amorphous InGaZnO4 with 6.9 OH per nm², reaction O-H* + O-W(NtBu)2(NMe2)* → (O)2W(NtBu)2* + HNMe2 (later ligand exchange; following O-H* + W(NtBu)2(NMe2)2 → O-W(NtBu)2(NMe2)* + HNMe2; the grafted W is bonded to one O and one OH of the surface), 1.16 nm² cell by RPBE//r2SCAN+rVV10 (remark: not checked against measurements; includes a rearrangement after desorption; one patch of a glass that a learned potential made) -> energy required to desorb the gaseous product -1.27 eV
hexagonal WC in P$\bar{6}$m2, No. 187, unsupported (11$\bar{2}$0) film with a thickness of 0.44 nm, made, 3 ML thick by RPBE on rescaled r2SCAN geometries (remark: functionals differ widely on its moments) -> DOS at E$_F$ 0.777 states/(eV atom)
bare Cu(111) surface, reaction Ru(tmm)(CO)3 → Ru(tmm)(CO)2* + CO* (Ru(tmm)(CO)3 = tricarbonyl(trimethylenemethane)ruthenium) at a full inhibitor layer of trichloro(propyl)silane (bound by Si(nPr)Cl3 → SiC3H7Cl2* + Cl*; 2.0 per nm²), less one molecule per cell,, 1.48 nm² periodic slab, gas held at 10 Pa by transition-state theory on optB88-vdW//r2SCAN+rVV10 (remark: not checked against measurements; a higher saddle may lie on the way; the inhibitors move aside, over an unknown barrier; with estimated vibrations) -> activation energy of the reaction from the adsorbed state, from the local Arrhenius slope at 250 °C 0.49 eV, log10 k$_{fwd}$ (k$_{fwd}$ in s⁻¹, adsorbed reactant) at 250 °C 8.4, lg(k$_{rev}$/s⁻¹), T = 250 °C 5.0, log10 of forward reaction events per site per second at 250 °C, disregarding the reverse reaction 1.5
monoclinic HfO$_2$, Sn replacing Hf complexed with an O vacancy defect, charge +1, spin 1/2, on the O site with 3 Hf at a mean 2.08 Å, about C1 symmetry, nucleus: O with 3 Hf at 2.12 to 2.23 Å and 1 Sn at 2.27 Å, 2.27 Å from the atom with the most spin by HSE06 (remark: this charge is never the stable one) -> net p-electron spin within the atom's projector augmented-wave sphere 0.033 electrons
Ti-doped polar orthorhombic Hf$_{0.5}$Zr$_{0.5}$O$_2$ (Pca2₁) with Ti on 12.5% of cation sites, stress-free cell, one SQS of composition Hf$_{14}$Zr$_{14}$Ti$_4$O$_{64}$, uniform +P to -P reversal, polar ↔ spacer layers by HSE06 on r2SCAN+rVV10 geometries (remark: another path to the same state is lower) -> calculated bandgap (at the transition state) 5.0 eV
cubic CoSi$_2$ in Fm$\bar{3}$m, No. 225, unsupported (100) film with a thickness of 0.71 nm, made, 5 atomic layers thick, Si-terminated top and bottom, current in the [011] direction at 300 K, site-projected within atomic spheres by r²SCAN -> G$_{layer}$/G$_{total}$ (ballistic, layer 1 from the top, Si) 17.3 %, G$_{layer}$/G$_{total}$ (ballistic, layer 2 from the top, Co) 29.9 %, G$_{layer}$/G$_{total}$ (ballistic, layer 3 from the top, Si) 5.6 %
hydrogen-terminated germanium (111) with one Ge-H bond per top-layer atom, etch step (*Ge)3GeH + CF2(g) → (*Ge)2GeH-CF2-*Ge (CF2 inserting into the Ge-Ge back bond), computational cell spanning 1.25 nm² in the surface plane by transition-state theory on RPBE//r2SCAN+rVV10 (remark: r2SCAN+rVV10 missed its lab check on barriers) -> log10 of the rate of passage through the TS in s⁻¹ per free site from the gas-phase reactant at 1 Torr and 25 °C -16.1, log10 of the rate of passage through the TS in s⁻¹ per free site from the gas-phase reactant at 1 Torr and 250 °C -8.7, log10 of the rate of passage through the TS in s⁻¹ per free site from the gas-phase reactant at 1 Torr and 600 °C -4.5
gas-phase negative ion formation via e⁻ + CoHF$_2$ → CoHF⁻ + F by r2SCAN-D4//ωB97X-D3(BJ) (remark: not checked against measurements) -> thermochemical threshold E$_{th}$(0 K) 2.37 eV
vacant O site in amorphous In–Ga–Zn oxide (In:Ga:Zn = 3:1:2) by HISS (remark: a learned potential made the glass; not checked against measurements) -> site-to-site spread (SD) of the lowest single-jump vacancy barrier, q = +2 0.31 eV
separation of gas-phase Si(NC$_4$H$_8$) into neutral Si and NC$_4$H$_8$ fragments, ligand: pyrrolidino by CCSD(T)//ωB97X-D3(BJ) (remark: not checked against measurements) -> 0 K bond dissociation energy 3.90 eV
amorphous Al$_2$O$_3$ surface with an OH density of 7.2 nm⁻², inhibitor layer of butylamine (bound by BuNH2 + OH* → C4H10N* + H2O), cell footprint 1.11 nm² by r2SCAN+rVV10 (remark: this method missed its lab check on layers' densities and losses; one patch of a glass that a learned potential made; some protons have moved; the slab has a lower form) -> coverage-dependent reaction energy per added molecule (0 to 0.9 molecules per nm²) 0.06 eV, coverage-dependent reaction energy per added molecule (0.9 to 1.8 molecules per nm²) -0.42 eV, coverage-dependent reaction energy per added molecule (1.8 to 2.7 molecules per nm²) 0.29 eV
anatase TiO$_2$ in I4$_1$/amd, No. 141, interstitial Ni, at the chemical-potential limit giving the lowest formation energy, Δμ(Ni) = 0 eV (elemental reference) by r2SCAN with HSE06 band edges (remark: a lower state may be missing; not checked against measurements) -> energy of formation for net charge +3 with the electron chemical potential at the VBM -6.53 eV, energy of formation for net charge +2 with the electron chemical potential at the VBM -4.81 eV, energy of formation for net charge +1 with the electron chemical potential at the VBM -1.96 eV, formation energy for E$_F$ in the middle of the band gap -1.18 eV
gas-phase negative ion formation via e⁻ + SnHI → SnI⁻ + H by CCSD(T)//ωB97X-D3(BJ) (remark: not checked against measurements) -> thermochemical threshold E$_{th}$(0 K) 0.94 eV
gas-phase DEA pathway from CuCl(OH$_2$) to Cl plus a Cu(OH$_2$)⁻ ion consisting of weakly bound subunits by CCSD(T)//ωB97X-D3(BJ) (remark: not checked against measurements) -> thermochemical threshold E$_{th}$(0 K) 3.38 eV
reaction iPr-amd* → CH3CH(CH3)NC(CH2)NCH(CH3)CH3* + H* on Ni/Si-terminated NiSi(111), iPr-amd: N,N'-diisopropylacetamidinate by rev-vdW-DF2 (remark: this method missed its lab check) -> E$_a$ from the adsorbed reactant 1.34 eV
reaction SiH2I2* → SiH2I* + I* on Si-terminated PtSi(011) (axes b < a < c) precovered with 3.8 CH2CHCH2 per nm², 1.58 nm² of surface per periodic cell by rev-vdW-DF2 (remark: this method missed its lab check on clean surfaces' barriers; the barrier may be too high, as the path starts above the reactants' lowest state) -> E$_a$ from the adsorbed reactant 0.96 eV, E$_{TS}$ − E(separately adsorbed products) 1.74 eV, E$_{TS}$ relative to the gas-phase reactant 0.43 eV